hydroxylated α-Al2O3(0001), with 15.3 bridging OH per nm², band of the O-H stretch of hydrogen-bonded OH bonded to two Al (the lower in wavenumber of 2 such; one mode per cell) at the reacting site before the step O-H* + O-HfCl3* → (O)2HfCl2* + HCl (earlier: HfCl4 binds at O-H and loses Cl as HCl), 1.4 nm² cell by rev-vdW-DF2 (remark: such values missed their lab check in r2SCAN+rVV10) → harmonic wavenumber 3447 cm-1
cubic Y2O3 (Ia-3), F_O-V_Y pair, charge -1, spin 1/2, on the Y site with 6 O at a mean 2.28 Å, about C1 symmetry, nucleus: Y with 6 O at 2.11 to 2.40 Å, 2.4 Å from the atom with the most spin by HSE (remark: this charge is never the stable one; the isotropic part lacks core polarization) → principal ⁸⁹Y hyperfine value (smallest in size) 3.91 MHz, principal ⁸⁹Y hyperfine value (middle in size) 5.77 MHz, principal ⁸⁹Y hyperfine value (largest in size) 6.13 MHz
gaseous NH2Cl, name: chloroamine by binary-encounter-Bethe (BEB) theory on G0W0 levels//ωB97X-D3(BJ) (remark: not checked against measurements) → electron-impact ionization rate coefficient (Maxwellian electrons, kT = 2 eV) 1.3e-16 m³/s, electron-impact ionization rate coefficient (Maxwellian electrons, kT = 3 eV) 1.1e-15 m³/s, electron-impact ionization rate coefficient (Maxwellian electrons, kT = 5 eV) 7.8e-15 m³/s, electron-impact ionization rate coefficient (Maxwellian electrons, kT = 10 eV) 4.2e-14 m³/s
the reaction SiF2I2* → SiFI2* + F* on Si/Ti-terminated Ti5Si3(0001) by rev-vdW-DF2 (remark: the program warned about an electronic state; the barrier may be too low, as DFT didn't follow the whole path; it probably has a faster way to split) → Si-F distance in the transition state (breaking bond) 2.38 Å, magnitude of the transition state's imaginary frequency (rigid slab) 70 cm-1, net Bader charge on the adsorbate in the transition state -1.26 e, zero-point correction to the forward barrier -0.01 eV
a Si vacancy near the interface of SiO2 on Si(111), 3.8 Å into the Si from interface 2, at a site bonded to 4 Si by TASK (remark: one site in one model; one charge is only metastable; a nearby site is lower; a lower state of another sort isn't counted; includes a wider rearrangement of the stack; the defect moves or rebonds away from this site; the same calculation in HSE06 missed its lab check) → transition level above valence band of Si (+1/0) -0.21 eV
gaseous Sn(N(CH3)2)3(CH3) by ωB97X-D3(BJ) → dipole moment 1.09 D
gaseous AlCl2(StBu), name: (tert-butanethiolato)dichloroaluminium by G0W0@ωB97X-D3(BJ)//ωB97X-D3(BJ) → binding energy of occupied level 1 (counted from the highest, with levels of like energy grouped) 9.7 eV
WN (Pm-3m), Ta_i center by PBEsol on r2SCAN geometries (remark: not checked against measurements) → solution energy (against bulk Ta) -0.97 eV
Pd2Si (P-62m), Ni_i migration by r²SCAN → Bader charge of Ni (at the transition state) -0.11 e, magnetic moment of Ni (at the transition state) 0 μB, relaxation volume (at the transition state) 22.8 Å³, shortest Ni-Si distance (at the transition state) 2.25 Å, shortest Ni-Pd distance (at the transition state) 2.54 Å
gaseous GeHBr2, name: dibromogermyl radical by G0W0@ωB97X-D3(BJ)//ωB97X-D3(BJ) (remark: not checked against measurements) → binding energy of occupied level 1 (counted from the highest, with levels of like energy grouped) 9.1 eV, binding energy of occupied level 2 (counted from the highest, with levels of like energy grouped) 10.9 eV, binding energy of occupied level 3 (counted from the highest, with levels of like energy grouped) 11.2 eV, binding energy of occupied level 4 (counted from the highest, with levels of like energy grouped) 11.6 eV, binding energy of occupied level 5 (counted from the highest, with levels of like energy grouped) 12.0 eV, binding energy of occupied level 6 (counted from the highest, with levels of like energy grouped) 12.7 eV
the reaction CH3CH2OH* → CH3CHOH* + H* on Mo(110) precovered with 1.7 PhEt per nm², 1.75 nm² cell, PhEt: ethylbenzene by optB88-vdW//rev-vdW-DF2 (remark: the same calculation in rev-vdW-DF2 missed its lab check on clean surfaces' barriers; the search may have missed a lower arrangement of the layer; any barrier to entering the layer is left out) → energy of the transition state relative to the gas-phase reactant -0.05 eV
a regular Ge-Ge bond with added NH near the interface of nitrided GeO2 on Ge(001), 1.1 Å into the Ge from interface 2 by HSE (remark: one site in one model; its rebonding leaves an atom further out short of a bond; a lower structure may be missing; a nearby site is lower; a lower state of another sort isn't counted; not checked against measurements) → binding energy (positive if bound) relative to a free NH radical (charge +1 before and after) 3.70 eV
bare Si0.5Ge0.5(100), with buckled dimers (p(2×2)), Al atom (bonded to 2 C and Cl, and to Ge of the surface) of intact adsorbed AlMe2Cl, coverage 0.82 per nm² by r2SCAN ΔSCF on r2SCAN+rVV10 geometries (remark: its lab check passed, but had no case like this; one random arrangement of the alloy; its calibration, in a metal, may not carry over; at best metastable, as a reacted form is lower) → core-level Al 2p3/2 binding energy (from the vacuum level of the adsorbate-free surface, calibrated to one measured line) 77.96 eV
aqueous-phase scission of the silicon–nitrogen bond in Si(CH3)3-NHSiH3 (a molecular model for SiCN) by the H2PO4⁻ ion, 3 additional explicit water molecules, 1 M etchant, direct pathway without adduct formation by ωB97M-V/C-PCM//B3LYP-D4 (remark: this method missed its lab check; the change with temperature is unreliable; ωB97M-V's Si-N barriers are far below those from measured etch rates) → log10 of the Eyring rate per bond in s⁻¹ (80 °C, 1 mol/L of etchant) -5.7, log10 of the Eyring rate per bond in s⁻¹ (160 °C, 1 mol/L of etchant) -4.1
2×1-reconstructed Ge(100) slab with both atoms of every dimer singly H-terminated, Cl atom (in Cl5Si2; bonded to Si; one of 5 alike) of the adsorbed product of the step Ge-H* + Si2Cl6 → Ge-Si(SiCl3)Cl2* + HCl (SiCl3 = trichlorosilyl), coverage = 0.78/nm2 by r2SCAN ΔSCF on r2SCAN+rVV10 geometries (remark: its lab check passed, but had no case like this; the product may have lower forms) → core-level Cl 2p3/2 binding energy (from the vacuum level of the adsorbate-free surface, calibrated to one measured line) 204.91 eV
the reaction Ir(MeCp)(cod)* → Ir(MeCp)* + cod* on Ir(111) precovered with 7.4 O per nm², 1.61 nm² cell, cod: 1,5-cyclooctadiene by rev-vdW-DF2 (remark: this method missed its lab check on clean surfaces' barriers; DFT didn't follow the whole path) → energy of the transition state relative to the gas-phase reactant 0.59 eV
gaseous ScCl2(OSiMe3), name: dichloro(trimethylsiloxo)scandium by G0W0@ωB97X-D3(BJ)//ωB97X-D3(BJ) (remark: not checked against measurements) → binding energy of occupied level 1 (counted from the highest, with levels of like energy grouped) 10.9 eV, binding energy of occupied level 2 (counted from the highest, with levels of like energy grouped) 11.5 eV, binding energy of occupied level 3 (counted from the highest, with levels of like energy grouped) 11.8 eV, binding energy of occupied level 4 (counted from the highest, with levels of like energy grouped) 12.2 eV, binding energy of occupied level 5 (counted from the highest, with levels of like energy grouped) 12.7 eV, binding energy of occupied level 6 (counted from the highest, with levels of like energy grouped) 12.8 eV
the reaction Ru(acac)2(CO)2* → Ru(CH3C(O)CHC(CH2)O)(acac)(CO)2* + H* on Ru(0001) precovered with 5.7 CO per nm², 1.59 nm² cell, acac: acetylacetonate by r2SCAN+rVV10//rev-vdW-DF2 (remark: the same calculation in rev-vdW-DF2 missed its lab check on clean surfaces' barriers; the top lies below the separated reactants or products) → activation barrier from the adsorbed reactant -0.01 eV, energy of the transition state less that on the clean surface, both relative to the gas 0.08 eV
amorphous ternary oxide containing indium and gallium in a mole ratio of 2 to 1, O atom (bonded to 2 In and 1 Ga; 3.84 Å from the defect) at an O vacancy (charge 0; the missing O was bonded to 4 In; nearest metals In at 1.8 Å, In at 1.9 Å, In at 2.4 Å, In at 2.5 Å and Ga at 3.5 Å) by r²SCAN (remark: not checked against measurements; a learned potential made the glass; with the core hole its sign may differ) → initial-state O 1s binding-energy shift (relative to its element's mean in the defect-free film) -0.25 eV, initial-state O 1s binding-energy shift (relative to the same atom without the defect) 0.04 eV
InP, In_P center, charge 0, spin 1, about C3v symmetry, nucleus: P with 4 In at 2.53 to 2.56 Å, 4.34 Å from the atom with the most spin, mean of 3 alike by DD-PBE0 on HSE06 geometries → net spin on the atom (in its Voronoi cell) 0.030 electrons
(100)-oriented NiO with a clean surface, etch step CH3F(g) → CH3 (on 1 Ni) + F (on 1 Ni) (CH3F breaking its C-F bond), 1.38 nm² slab cell by transition-state theory on RPBE//r2SCAN+rVV10 (remark: not checked against measurements; no Hubbard U) → log10 of the rate of crossing the barrier in s⁻¹ (from the gas at 1 Torr, per free site, 25 °C) -26.9, log10 of the rate of crossing the barrier in s⁻¹ (from the gas at 1 Torr, per free site, 250 °C) -13.8, log10 of the rate of crossing the barrier in s⁻¹ (from the gas at 1 Torr, per free site, 600 °C) -6.5
W(CH3)6 + AlCl3 → W(CH3)5Cl + Al(CH3)Cl2 (gas-phase ligand exchange) by ωB97M-V//ωB97X-D3(BJ) (remark: not checked against measurements) → reaction enthalpy at 298 K -15.8 kJ/mol, Gibbs energy of reaction at 100 °C and 1 bar -23.0 kJ/mol, Gibbs energy of reaction at 200 °C and 1 bar -24.4 kJ/mol, Gibbs energy of reaction at 300 °C and 1 bar -25.7 kJ/mol, Gibbs energy of reaction at 400 °C and 1 bar -26.9 kJ/mol
pristine Rh(111), band of the symmetric Rh-C stretch of CH2 bonded to C and two Rh (mixed with the skeletal bend at CH2 bonded to C and two Rh; skeletal bend at Rh bonded to C and 9 Rh; one mode per cell) at the reacting site before the step Et* + H* → C2H6 (earlier: C2H6 dissociates at a bond to H), 1.0 nm² per periodic cell by r2SCAN+rVV10 (remark: not checked against measurements) → infrared intensity (per cell, field normal to the surface) 0.1 km/mol
(010) YF3 surface, reaction Y* + 3 F* + 3 SiI4(g) → Y vacancy + YI3(g) + 3 SiFI3(g) at a top Y atom (originally bonded to 8 F), 1.66 nm² slab cell by HSE06-D3(BJ)//r2SCAN+rVV10 (remark: r2SCAN+rVV10 missed its lab check on which materials etch) → overall reaction energy per atom removed 4.82 eV
metal-insulator-metal stack (monoclinic HfO2(010), Mo(110) electrodes, O excess of 5.6 atoms/nm²), O atom (bonded to 4 Hf at 2.12 to 2.21 Å; 2.6 Å from the defect's centre; 4.2 Å into the monoclinic HfO2(010) from the electrode's outer plane) at N on O's site (4.5 Å into the monoclinic HfO2(010) from the electrode's outer plane) in a stack by PBEsol ΔSCF on r2SCAN geometries (remark: atoms' shifts narrowly missed their lab check; one small model of the interface) → core-level O 1s binding-energy shift (relative to the same atom without the defect) -0.20 eV, initial-state part of the O 1s shift (relative to the same atom without the defect) -0.19 eV, final-state (screening) part of the O 1s shift (relative to the same atom without the defect) -0.01 eV
ZnSe (F-43m) with Sb on 6.25% of the Se sites (1.4×10²¹ cm⁻³), periodic array of neutral dopants, at the undoped r2SCAN lattice, no spin-orbit coupling by TASK on r2SCAN geometries (remark: not checked against measurements; its carriers are neither clearly free nor bound; the valence band edge is ill-defined) → calculated mean energy of the minority-spin Sb p level in the gap (above the valence band edge) 0.31 eV, calculated bottom of the minority-spin Sb p level in the gap (above the valence band edge) 0.07 eV, calculated top of the minority-spin Sb p level in the gap (above the valence band edge) 0.59 eV, filling of the minority-spin Sb p level in the gap 78 %, share on Sb of the minority-spin Sb p level in the gap 40 %
reaction AlH(CH3)2* → AlH(CH3)* + CH3* on Al-terminated θ-CuAl2(001) precovered with 3.8 (Cp) per nm², slab cell with a surface area of 1.83 nm² by rev-vdW-DF2 (remark: this method missed its lab check on clean surfaces' barriers; the barrier may be far too high, as the path may not begin at the reactant's lowest pose; the saddle has no imaginary mode on a rigid slab; the surface itself rearranges; the layer rearranges into a higher form than its reference, and a lower one may exist; the search may have missed a lower arrangement of the layer; it binds differently on the clean surface; the clean surface's cell may differ in width) → energy of the transition state less that on the clean surface, both relative to the gas 1.85 eV
amorphous In-Ga-Zn oxide (In:Ga:Zn = 1:1:2), O atom (bonded to 2 In and 2 Zn; 3.78 Å from the defect) at interstitial H (charge -1; as a hydroxyl; nearest metals Zn at 2.5 Å, Zn at 2.5 Å, Zn at 2.7 Å, Ga at 2.8 Å and In at 3.1 Å) by r²SCAN (remark: such values missed their lab check; a learned potential made the glass; it may ionize in a larger cell; metals trap two of the electrons, and in HSE06 such forms are almost never as stable as charge +1; includes a lasting rearrangement of the glass) → quadrupole coupling C_Q of ¹⁷O -2.08 MHz, field-gradient asymmetry η 0.65
GaSb (F-43m), substitutional Cu on the Ga site at the Ga-core 30° Shockley partial, Burgers vector 1/6⟨112⟩, line along ⟨110⟩, glide plane (111), core structure: glide set, with its core atoms paired along the line, one defect per 17.3 Å of line by r²SCAN → distance from Cu to its nearest atom (at the core, charge 0) 2.45 Å, Löwdin charge of Cu (at the core, charge 0) 0.58 e, distance of its best site from the core's centre (charge 0) 0.6 Å, excess Voronoi volume of its best site in the clean core (charge 0) -5.2 %
Al3Pt2 (P-3m1), substrate-free layer, 0.42 nm thick, parallel to the (01-12) plane, 6-atomic-layer film with current flowing along [01-1-1] at 300 K by r²SCAN (remark: not checked against measurements) → ballistic conductance per width (Fermi level shifted by -0.2 eV) 2.41 G₀/nm, ballistic conductance per width (Fermi level shifted by -0.1 eV) 2.47 G₀/nm, ballistic conductance per width (Fermi level shifted by +0.1 eV) 2.97 G₀/nm, ballistic conductance per width (Fermi level shifted by +0.2 eV) 2.63 G₀/nm
gas-phase protolysis MoHCp(CO)3 + HCl → MoCpCl(CO)3 + H2 by PW6B95-D3(BJ)//ωB97X-D3(BJ) (remark: the same calculation in ωB97M-V missed its lab check on transition metals' reaction enthalpies) → reaction enthalpy at 298 K -29.7 kJ/mol
amorphous 2:1:2 indium-gallium-zinc oxide, Ga atom (bonded to 4 O; 3.74 Å from the defect) at interstitial H (charge -1; as H on metal; nearest metals Zn at 1.7 Å, Zn at 1.7 Å, In at 3.2 Å, In at 3.2 Å and Zn at 3.5 Å) by LAK on r2SCAN geometries (remark: such values missed their lab check; a learned potential made the glass; usually not the lowest form at this charge) → quadrupole coupling C_Q of ⁷¹Ga 17.7 MHz